DFT results

formula & space group & theory & result \\
\hline
Sr2Ge3 & No. 63 & r²SCAN & per-atom electron population of the occupied Ge(4s) states 1.6; normalized first moment of the occupied Ge 4s projected density of states about E_F -8.40 eV; per-atom electron population of the occupied Ge(4p) states 3.2; normalized first moment of the occupied Ge 4p projected density of states about E_F -2.62 eV \\
Sr4BiSbO & No. 63 & r2SCAN+rVV10 & per-atom electron population of the occupied Sb(5p) states 5.0; centre of gravity of the occupied Sb 5p states with respect to the top of the valence band -1.27 eV; per-atom electron population of the occupied O(2p) states 5.4; centre of gravity of the occupied O 2p states with respect to the top of the valence band -3.20 eV \\
C13H8N2OTe & C2 & r2SCAN+rVV10 & per-atom electron population of the occupied C(2p) states 2.7; centre of gravity of the occupied C 2p states with respect to the top of the valence band -4.96 eV; per-atom electron population of the occupied H(1s) states 0.7; centre of gravity of the occupied H 1s states with respect to the top of the valence band -5.91 eV; per-atom electron population of the occupied O(2p) states 4.6; centre of gravity of the occupied O 2p states with respect to the top of the valence band -3.36 eV \\
LaRuIrB2 & No. 119 & r²SCAN & per-atom electron population of the occupied La(5d) states 1.9; normalized first moment of the occupied La 5d projected density of states about E_F -2.74 eV; per-atom electron population of the occupied La(4f) states 0.2; normalized first moment of the occupied La 4f projected density of states about E_F -2.25 eV; per-atom electron population of the occupied Ru(4d) states 7.2; normalized first moment of the occupied Ru 4d projected density of states about E_F -2.91 eV \\